Simulation summary

single Nb atom adsorbed on a two-monolayer pseudomorphic Nb film on Mo(110)
functional: transition-state theory on RPBE with r2SCAN+rVV10's prefactor
remark: not checked against measurements; functionals disagree on its spin; the added element's arrangement is assumed
adatom hop rate per path along the easy diffusion direction at 25 °C: 1.1e+09 s⁻¹
adatom hop rate per path along the easy diffusion direction at 100 °C: 4.9e+09 s⁻¹
adatom hop rate per path along the easy diffusion direction at 250 °C: 2.7e+10 s⁻¹
adatom hop rate per path along the easy diffusion direction at 400 °C: 6.9e+10 s⁻¹

a single Pd adatom on monolayer MoS2
functional: transition-state theory on PBEsol with r2SCAN+rVV10's prefactor
remark: the same calculation in r2SCAN+rVV10 missed its lab check on barriers
adatom hop rate per path along the easy diffusion direction at 25 °C: 14000 s⁻¹
adatom hop rate per path along the easy diffusion direction at 100 °C: 690000 s⁻¹
adatom hop rate per path along the easy diffusion direction at 250 °C: 6e+07 s⁻¹
adatom hop rate per path along the easy diffusion direction at 400 °C: 7.2e+08 s⁻¹

single Cu adatom on Cu(100) with a 3:1 Cu:In mixed surface layer
functional: transition-state theory on RPBE with r2SCAN+rVV10's prefactor
remark: not checked against measurements; the adatom is metastable, as it's lower once it enters or rearranges the surface; the added element's arrangement is assumed
adatom hop rate per path along the easy diffusion direction at 25 °C: 420000 s⁻¹
adatom hop rate per path along the easy diffusion direction at 100 °C: 1.2e+07 s⁻¹
adatom hop rate per path along the easy diffusion direction at 250 °C: 5e+08 s⁻¹
adatom hop rate per path along the easy diffusion direction at 400 °C: 4.1e+09 s⁻¹

isolated Cu adatom on W(110) with 25% Au in the top layer
functional: transition-state theory on PBEsol with r2SCAN+rVV10's prefactor
remark: not checked against measurements; the added element's arrangement is assumed
adatom hop rate per path along the easy diffusion direction at 25 °C: 18 s⁻¹
adatom hop rate per path along the easy diffusion direction at 100 °C: 3100 s⁻¹
adatom hop rate per path along the easy diffusion direction at 250 °C: 1e+06 s⁻¹
adatom hop rate per path along the easy diffusion direction at 400 °C: 2.6e+07 s⁻¹

a single Co adatom on Ru(0001) with Ta in a quarter of its top layer
functional: transition-state theory on RPBE with r2SCAN+rVV10's prefactor
remark: not checked against measurements; the added element's arrangement is assumed
adatom hop rate per path along the easy diffusion direction at 25 °C: 16000 s⁻¹
adatom hop rate per path along the easy diffusion direction at 100 °C: 730000 s⁻¹
adatom hop rate per path along the easy diffusion direction at 250 °C: 5.8e+07 s⁻¹
adatom hop rate per path along the easy diffusion direction at 400 °C: 6.6e+08 s⁻¹

single Ta adatom on bare θ-TaN(0001), ending in Ta
functional: transition-state theory on r2SCAN+rVV10 with rev-vdW-DF2's prefactor
remark: this method missed its lab check on barriers; the program warned about an electronic state; the slab's magnetism may be an artefact
adatom hop rate per path along the easy diffusion direction at 25 °C: 2e+08 s⁻¹
adatom hop rate per path along the easy diffusion direction at 100 °C: 1.2e+09 s⁻¹
adatom hop rate per path along the easy diffusion direction at 250 °C: 9.1e+09 s⁻¹
adatom hop rate per path along the easy diffusion direction at 400 °C: 2.8e+10 s⁻¹

single Co adatom on Co(0001) with a 3:1 Co:Sn mixed surface layer
functional: transition-state theory on RPBE
remark: not checked against measurements; the added element's arrangement is assumed
adatom hop rate per path along the easy diffusion direction at 25 °C: 170 s⁻¹
adatom hop rate per path along the easy diffusion direction at 100 °C: 19000 s⁻¹
adatom hop rate per path along the easy diffusion direction at 250 °C: 4.1e+06 s⁻¹
adatom hop rate per path along the easy diffusion direction at 400 °C: 8.1e+07 s⁻¹

single Cu adatom on clean AlN(10-10)
functional: transition-state theory on rev-vdW-DF2 with r2SCAN+rVV10's prefactor
remark: the same calculation in r2SCAN+rVV10 missed its lab check on barriers
adatom hop rate per path along the easy diffusion direction at 25 °C: 5300 s⁻¹
adatom hop rate per path along the easy diffusion direction at 100 °C: 330000 s⁻¹
adatom hop rate per path along the easy diffusion direction at 250 °C: 3.7e+07 s⁻¹
adatom hop rate per path along the easy diffusion direction at 400 °C: 5.1e+08 s⁻¹

one Ru atom adsorbed on two Ir monolayers grown pseudomorphically on Rh(111)
functional: transition-state theory on r2SCAN+rVV10 with PBEsol's prefactor
remark: not checked against measurements; the program warned about an electronic state; functionals disagree on its spin; the slab's magnetism may be an artefact; the added element's arrangement is assumed
adatom hop rate per path along the easy diffusion direction at 25 °C: 4e+08 s⁻¹
adatom hop rate per path along the easy diffusion direction at 100 °C: 2.4e+09 s⁻¹
adatom hop rate per path along the easy diffusion direction at 250 °C: 1.8e+10 s⁻¹
adatom hop rate per path along the easy diffusion direction at 400 °C: 5.4e+10 s⁻¹

single Ir atom adsorbed on the Ta(110) surface at a biaxial tensile strain of 3%
functional: transition-state theory on PBEsol with r2SCAN+rVV10's prefactor
remark: not checked against measurements
adatom hop rate per path along the easy diffusion direction at 25 °C: 0.0031 s⁻¹
adatom hop rate per path along the easy diffusion direction at 100 °C: 2.6 s⁻¹
adatom hop rate per path along the easy diffusion direction at 250 °C: 5700 s⁻¹
adatom hop rate per path along the easy diffusion direction at 400 °C: 400000 s⁻¹

single Zn adatom on clean TiN(100)
functional: transition-state theory on r2SCAN+rVV10
remark: this method missed its lab check on barriers; the program warned about an electronic state; only a scale, as the barrier is under 3 kT
adatom hop rate per path along the easy diffusion direction at 25 °C: 2e+11 s⁻¹
adatom hop rate per path along the easy diffusion direction at 100 °C: 2.6e+11 s⁻¹
adatom hop rate per path along the easy diffusion direction at 250 °C: 3.6e+11 s⁻¹
adatom hop rate per path along the easy diffusion direction at 400 °C: 4.2e+11 s⁻¹

N/Pt(111) (single adatom)
functional: transition-state theory on r2SCAN+rVV10
remark: this method missed its lab check on barriers; the program warned about an electronic state
adatom hop rate per path along the easy diffusion direction at 25 °C: 0.019 s⁻¹
adatom hop rate per path along the easy diffusion direction at 100 °C: 17 s⁻¹
adatom hop rate per path along the easy diffusion direction at 250 °C: 41000 s⁻¹
adatom hop rate per path along the easy diffusion direction at 400 °C: 3.1e+06 s⁻¹